Computed values

formula; symmetry; system; theory; remark; result
Mn substituting for Ru at the coincidence interface of RuAl(110) with N-terminated TiN(111); -; substituting on the most compressed Ru site, one solute atom per 1.64 nm², matched at 13:21 surface cells, rotated by 11.3°, TiN strained by 1.7% and -1.2%; r²SCAN; "not checked against measurements; an idealized interface, with no sites tried inside the TiN"; solute binding energy relative to a substitutional site in bulk RuAl, negative if bound -0.37 eV
amorphous In-Ga-Zn oxide (In:Ga:Zn = 3:1:2); -; "O atom (neighbours Zn at 1.97 Å (which has 4 O), Zn at 2.02 Å (4 O), In at 2.08 Å (5 O), Zn at 2.10 Å (5 O); 2.47 Å from the defect) at an O vacancy (charge +2; the missing O was bonded to 2 In and 2 Zn; nearest metals Zn at 2.1 Å, In at 2.4 Å, In at 2.5 Å, Zn at 2.5 Å and In at 3.2 Å)"; LAK ΔSCF on r2SCAN geometries; "not checked against measurements; a learned potential made the glass; without the cell's charged background, about 0.2 eV higher per unit of positive charge"; ΔBE(O 1s) relative to the O mean in the defect-free film 0.43 eV
a-SiO2 (4.1 OH/nm²); -; "tricarbonyl(cycloheptatriene)molybdenum adsorbed on a full inhibitor layer of butylphosphonic acid (bound by BuPO3H2 + OH* → PC4H10O3* + H2O; 3.4 per nm²), less one molecule per cell,, supercell area 1.45 nm², p_gas = 10 Pa"; transition-state theory on ωB97M-V//r2SCAN+rVV10; "not checked against measurements; one patch of a glass that a learned potential made; the slab has a lower form; with estimated vibrations"; common logarithm of the fraction of sites occupied by the intact molecule at equilibrium at 250 °C, disregarding reactions -7.4
surface step ScBr3* + AlI2* → AlBrI2* + ScBr2* on the Al/Sc-terminated (111) face of Al3Sc; -; -; RPBE//rev-vdW-DF2; "the barrier may be too low, as DFT didn't follow the whole path; the top lies below the separated reactants or products"; energy barrier measured from the isolated adsorbed reactants 0.61 eV
the aqueous cleavage of the Ge-O bond of Ge(OH)3-OGe(OH)3 (a cluster model of GeO2) by H3PO4; -; 3 further explicit waters, etchant at 1 mol/L, associative path; ωB97M-V/C-PCM//B3LYP-D4; "this method missed its lab check; the change with temperature is unreliable"; "log10 of the pseudo-first-order Eyring rate constant per bond in s⁻¹ at 80 °C and 1 mol/L etchant 4.8; log10 of the pseudo-first-order Eyring rate constant per bond in s⁻¹ at 160 °C and 1 mol/L etchant 3.9"
6-layer WS2 with AbA BcB AbA BcB AbA BcB stacking; -; atomic planes listed from the bottom, A/B/C for anions and a/b/c for cations; r2SCAN+rVV10; not checked against measurements; "layer-projected weight of the conduction band minimum (CBM) on layer 5 from the bottom 20 %; layer-projected weight of the conduction band minimum (CBM) on layer 6 from the bottom 6 %"
gaseous SiH2(SH); -; name: dihydrido(sulfanyl)silicon; ωB97X-D3(BJ); -; "center–ligand internuclear distance R(Si–H) 1.485 angstrom; d(Si–S) 2.127 angstrom; H–Si–H interatomic angle 111 °; minimum H-Si-S angle 105 °; largest angle subtended at Si by H and S 111 °"
3C-SiC; F-43m; Er on Si's site; DD-RSH-CAM; this method missed its lab check on levels; full width at half maximum of the emission band at 300 K for electron capture at charge 0 0.49 eV
orthorhombic Pbca (antipolar) Hf0.5Zr0.5O2 doped with Sn at a 6.25% cation-site fraction and made O-deficient by uncompensated vacancies on 3.12% of O sites; -; fully relaxed, single Hf15Zr15Sn2O62 SQS; r2SCAN+rVV10; not checked against measurements; calculated electronic band gap (counting any defect levels) 3.0 eV
one Cl atom replacing one O atom in amorphous In-Zn oxide (In:Zn atomic ratio 1:3); -; oxygen position formerly bound to three indium atoms at 2.08, 2.11 and 2.35 Å and one zinc atom at 2.15 Å; HSE06 (relaxed in HSE06); "a learned potential made the glass; not checked against measurements; one site in one model"; "reaction energy ΔE for V_O (charge 0) + ½Cl2 → filled site (charge +1) with E_F at the conduction band minimum (negative if favourable) -1.11 eV; reaction energy ΔE for V_O (charge +2) + ½Cl2 → filled site (charge +1) with E_F at the conduction band minimum (negative if favourable) -0.62 eV"
wurtzite ZnO with Mg on 25% of the cation sites, with the dopants filling adjacent basal planes in turn; -; stress-free, Zn36Mg12O48 cell, uniform polarization reversal through the layered hexagonal structure; LDA; "the same calculation in r2SCAN+rVV10 missed its lab check; real films switch at far lower fields"; "theoretical intrinsic coercivity from the steepest slope of the polarization-reversal path, forward 15.0 MV/cm; theoretical intrinsic coercivity from the steepest slope of the polarization-reversal path, backward 15.0 MV/cm"
orthorhombic Ta3N5; -; P_Ta defect, occupying 8f with 6 N neighbours at an average 2.09 Å; r²SCAN; this charge state isn't settled; P local moment for q = +3 (PAW sphere) -0.01 μ_B
F2 adsorbed on amorphous Al2O3 with 7.2 OH per nm²; -; coverage 0.90 per nm², intact; RPBE-D3//r2SCAN+rVV10; "not checked against measurements; one small patch, and a learned potential made the glass; the surface is metastable, as it has a lower form; at best metastable, as a reacted form is lower in r2SCAN+rVV10"; ΔE_ads (negative means binding) -0.67 eV
Ca and Ta co-doped wurtzite AlN (25% and 12.5% of cation sites, respectively); -; zero pressure, single Al30Ca12Ta6N48 SQS realization, uniform (no nucleation or domain walls) switching through the layered hexagonal structure; LDA; not checked against measurements; "energy barrier to polarisation reversal, ΔE_b 111.9 meV per formula unit; energy of the switched state referenced to the as-built state, dopants staying on the same sites 20.9 meV per formula unit; half the switched polarization along c 113.9 μC cm⁻²"
gaseous CrS2; -; name: chromium disulfide; ωB97M-V//ωB97X-D3(BJ); "not checked against measurements; unsure, as CCSD(T) disagrees; spin-contaminated"; adiabatic ionization energy (AIE) including structural rearrangement of the cation 6.37 eV
TiO2 (rutile); -; film orientation: (001), imposed fraction of misfit to WO2: 50%, space group: I-4, axes: ideal rutile with a ≤ b; GGA-PBEsol; "the same calculation in r2SCAN+rVV10 missed its lab check; r2SCAN+rVV10 missed a lab check of how strain shifts anatase's soft mode; undoped rutile TiO2 comes out much too soft"; "soft TO mode frequency for E ∥ a 116 cm^-1; soft-mode frequency ω_s in the b direction 116 cm^-1; c-axis soft-mode frequency 136 cm^-1; soft-mode dielectric strength normalised to the sum over all polar phonons (E ∥ a) 0.55; relative contribution of the soft mode to the lattice dielectric constant along b 0.55; c-axis soft-mode contribution normalized to the c-axis ionic dielectric constant 0.21"
Cu monomer on Pd(100); -; -; transition-state theory on RPBE with PBEsol's prefactor; "the same calculation in r2SCAN+rVV10 missed its lab check on barriers; the slab's magnetism may be an artefact"; "single-path hopping rate in the most favorable direction at 25 °C 200 s⁻¹; single-path hopping rate in the most favorable direction at 100 °C 23000 s⁻¹; single-path hopping rate in the most favorable direction at 250 °C 5.3e+06 s⁻¹; single-path hopping rate in the most favorable direction at 400 °C 1.1e+08 s⁻¹"
gaseous In(NH3); -; name: ammineindium; binary-encounter-Bethe (BEB) theory on Hartree-Fock orbitals with an ωB97M-V threshold; not checked against measurements; "electron-impact TICS at 8 eV 2.05 Å²; electron-impact TICS at 10 eV 3.12 Å²; electron-impact TICS at 12 eV 4.11 Å²; electron-impact TICS at 15 eV 5.21 Å²; electron-impact TICS at 20 eV 6.50 Å²; electron-impact TICS at 30 eV 7.99 Å²"
Ni diffusion along the Σ9 (221)[1-10] symmetric tilt grain boundary in fcc Ag; -; -; GGA-PBEsol; the same calculation in r2SCAN missed its lab check; "Q ∥ [1-10] (incl. any defect formation) 0.85 eV; Q ∥ [11-4] (incl. any defect formation) 1.26 eV"
the gas-phase reaction Sc(tBu)3 → ScH(tBu)2 + Me2C=CH2; -; -; ωB97M-V//PBE0-D3(BJ); "not checked against measurements; the saddle lies below the separated products"; "one-step enthalpic barrier at 298 K 69.4 kJ mol⁻¹; Gibbs activation energy of the one-step reaction at 298 K and 1 bar 70 kJ mol⁻¹; Gibbs activation energy of the one-step reaction at 500 K and 1 bar 70 kJ mol⁻¹; Gibbs activation energy of the one-step reaction at 700 K and 1 bar 70 kJ mol⁻¹"
gas-phase reaction Mg(iBu)2 → Mg(iBu) + iBu; -; -; a collision-limit estimate on ωB97M-V//PBE0-D3(BJ); not checked against measurements; "upper-limit estimate of log10(k_∞ / s⁻¹) at T = 200 °C -8.1; upper-limit estimate of log10(k_∞ / s⁻¹) at T = 300 °C -3.1; upper-limit estimate of log10(k_∞ / s⁻¹) at T = 400 °C 0.4"
bimolecular gas-phase exchange MoF5 + SiH2Cl2 → MoClF4 + SiH2ClF; -; -; transition-state theory with Eckart tunneling on PW6B95-D3(BJ)//ωB97X-D3(BJ); not checked against measurements; "log10 rate constant (cm3 molecule-1 s-1, 100 °C, high-P limit) -17.0; log10 rate constant (cm3 molecule-1 s-1, 200 °C, high-P limit) -16.6; log10 rate constant (cm3 molecule-1 s-1, 300 °C, high-P limit) -16.3; log10 rate constant (cm3 molecule-1 s-1, 400 °C, high-P limit) -16.1"
a-Si3N4 with an areal density of 4.3 per nm² for NH2 and 4.3 per nm² for NH; -; "reaction Ru(tmm)(CO)3 → Ru(tmm)(CO)2* + CO (Ru(tmm)(CO)3 = tricarbonyl(trimethylenemethane)ruthenium) at a full inhibitor layer of pivalic acid (bound by tBuCOOH + NH2* → C5H9O2* + NH3; 3.4 per nm²), less one molecule per cell,, supercell area 1.16 nm², p_gas = 10 Pa"; transition-state theory on optB88-vdW//r2SCAN+rVV10; "not checked against measurements; an unconfirmed saddle; its edge-sharing tetrahedra may be unusually reactive; one patch of a glass that a learned potential made; the slab has a lower form; with estimated vibrations"; "common logarithm of the net per-site reaction rate in s⁻¹ at 150 °C, competition from other reactions ignored -22.7; common logarithm of the net per-site reaction rate in s⁻¹ at 250 °C, competition from other reactions ignored -18.4; common logarithm of the net per-site reaction rate in s⁻¹ at 350 °C, competition from other reactions ignored -15.4"
isolated Ir atom on suspended defect-free graphene, strained 6% biaxially in tension; -; at its adsorption site; r2SCAN+rVV10; this method missed its lab check; out-of-plane distance from the centre plane of the sheet 1.95 angstrom